DFT results

When Y3GeTe2 (space group P-3m1, #164) is calculated with DFT-PBEsol, the density of states within about 0.2 eV of the Fermi level is 0.322 states/eV per atom, the shear modulus (Hill average) is 38.85 GPa, the Young's modulus (Hill average) is 97.45 GPa, the elastic constant C11 is 118.4 GPa, the elastic constant C12 is 33.67 GPa and the elastic constant C13 is 49.14 GPa.
When BaAu2GaAl(100) surface (space group P4/nmm, #129) (film thickness 9.2 Å) is calculated with DFT-HSE06, the density of states within about 0.2 eV of the Fermi level is 0.554 states/eV per atom.
When Hf4CuZn3(110) surface (space group P4/mmm, #123) (film thickness 4.6 Å) is calculated with DFT-r2SCAN (remark: doubtful), the density of states within about 0.2 eV of the Fermi level is 0.858 states/eV per atom.
When Zr3Au2In (space group P4/mmm, #123) is calculated with HSEsol, the density of states within about 0.2 eV of the Fermi level is 0.734 states/eV per atom.